First-principles data

Crystal	Symmetry	Case	Theory	Result
Ba1 Pb1 Se2	No. 14	(011) slab	r2SCAN	E_surf 0.3 J m-2
WNi5Cu3	Pmmn	-	r2SCAN	ρ_calc 10.93 g/cm3; formation energy with respect to competing phases 30 meV per atom; cohesive energy per atom 4.77 eV per atom; density of states at the Fermi level 0.49 per eV per atom
ordered In0.5Al0.5Cl2	No. 15	-	r2SCAN	calculated minimum direct energy gap 4.29 eV
C7 Nb10	No. 12	-	r2SCAN	modulus of rigidity (G) 137 GPa; Young's modulus 345 GPa
Li3Pr2(BO3)3	P21/c	(100) surface	r2SCAN	E_surf 0.9 J m-2
Heusler Pd2MnIn	-	(110) slab	RPBE	RPBE-calculated oxygen adsorption energy ΔE_O* 0.50 eV; energy of adsorption of CO (GGA-RPBE) -0.69 eV; relative adsorption energy E_ad(O) − E_ad(CO) at the RPBE level 1.19 eV
Bi2 Mg4 O9	No. 165	-	a learned potential, on slabs that it relaxed and DFT didn't	area-weighted surface energy of the Wulff shape (MLIP-relaxed slabs, no DFT relaxation) 1.45 J m-2; area fraction of the dominant facet family in the Wulff shape (MLIP-relaxed slabs, no DFT relaxation) 39 %; Wulff shape flatness (MLIP-relaxed slabs, no DFT relaxation) 1.07; elongation of the equilibrium crystal shape from slabs relaxed with a machine-learned potential rather than DFT 1; Wulff shape sphericity (MLIP-relaxed slabs, no DFT relaxation) 0.96
Ca1 Hf3 O7	No. 166	-	r2SCAN	incompressibility 162 GPa